Simulation summary

| compound | system | functional | remark | result |
|---|---|---|---|---|
| non-crystalline SiO2 with 4.1 surface OH groups per square nanometer | reaction WF6 → WF5* + F* at a full inhibitor layer of (dimethylamino)trimethylsilane (bound by SiMe3(NMe2) + H* → SiC3H9* + C2H7N; 2.8 per nm²), 1.45 nm² cell, gas at 10 Pa | transition-state theory on r²SCAN+rVV10 | not checked against measurements; from a constrained structure, not a true saddle; includes a rearrangement of the surface; one patch of a glass that a learned potential made; the product can fall back, so it assumes a further step that takes 1 s; the slab has a lower form; with estimated vibrations | log10 of the net rate per site in s⁻¹, ignoring competing reactions (250 °C) -17.7; log10 of the net rate per site in s⁻¹, ignoring competing reactions (400 °C) -17.0; log10 of the net rate per site in s⁻¹, ignoring competing reactions (550 °C) -16.5 |
| NH2/NH-terminated amorphous Si3N4 (4.3 NH2/nm², 4.3 NH/nm²) | reaction N-H* + HfCp(NMe2)3 → N-Hf(C5H5)(NMe2)2* + HNMe2 (HfCp(NMe2)3 = (cyclopentadienyl)tris(dimethylamido)hafnium) at a full inhibitor layer of butyltrihydroxysilane (bound by Si(nBu)(OH)3 + NH2* → SiC4H11O3* + NH3; 3.4 per nm²), 1.16 nm² cell, gas at 10 Pa | transition-state theory on r²SCAN+rVV10 | not checked against measurements; from a constrained structure, not a true saddle; its edge-sharing tetrahedra may be unusually reactive; one patch of a glass that a learned potential made; the final products' energy is unknown; the slab has a lower form; with estimated vibrations | log10 of the net rate per site in s⁻¹, ignoring competing reactions (150 °C) -77.9; log10 of the net rate per site in s⁻¹, ignoring competing reactions (250 °C) -63.8; log10 of the net rate per site in s⁻¹, ignoring competing reactions (350 °C) -54.2 |
| bare Ru(0001) | reaction [C4H9S]* + HfCp2Cl2 → Cl* + [C4H9S]Hf(C5H5)2Cl (HfCp2Cl2 = dichlorobis(cyclopentadienyl)hafnium) at a full inhibitor layer of butanethiol (bound by BuSH → C4H9S* + ½ H2; 5.7 per nm²), 1.57 nm² cell, gas at 10 Pa | transition-state theory on optB88-vdW//r²SCAN+rVV10 | not checked against measurements; from a constrained structure, not a true saddle; the final products' energy is unknown; with estimated vibrations | log10 of the net rate per site in s⁻¹, ignoring competing reactions (150 °C) -85.9; log10 of the net rate per site in s⁻¹, ignoring competing reactions (250 °C) -69.9; log10 of the net rate per site in s⁻¹, ignoring competing reactions (350 °C) -59.1 |
| non-crystalline Al2O3 with 7.2 surface OH groups per square nanometer | reaction Hf(NEtMe)4 → Hf(NEtMe)3* + NEtMe* (Hf(NEtMe)4 = tetrakis(ethylmethylamido)hafnium), 2.22 nm² cell, gas at 10 Pa | transition-state theory on HSE06-D3(BJ)//r²SCAN+rVV10 | r2SCAN+rVV10 missed its lab check on sticking probabilities; includes a surface proton's move; one patch of a glass that a learned potential made; the product can fall back, so it assumes a further step that takes 1 s; the slab has a lower form; with estimated vibrations | log10 of the net rate per site in s⁻¹, ignoring competing reactions (150 °C) -2.0; log10 of the net rate per site in s⁻¹, ignoring competing reactions (250 °C) -4.9; log10 of the net rate per site in s⁻¹, ignoring competing reactions (350 °C) -7.0; log10 of the net rate per site in s⁻¹, ignoring competing reactions (450 °C) -8.5 |
| clean (110) facet of W | reaction SiMe3(NHSiMe3) → hmds* + H* (by N-H scission; SiMe3(NHSiMe3) = hexamethyldisilazane), 1.13 nm² cell, gas at 10 Pa | transition-state theory on r²SCAN+rVV10 | this method missed its lab check on sticking probabilities; assumes that the H is carried off; with estimated vibrations | log10 of the net rate per site in s⁻¹, ignoring competing reactions (150 °C) 2.2; log10 of the net rate per site in s⁻¹, ignoring competing reactions (250 °C) 1.2; log10 of the net rate per site in s⁻¹, ignoring competing reactions (350 °C) 0.5; log10 of the net rate per site in s⁻¹, ignoring competing reactions (450 °C) 0.1 |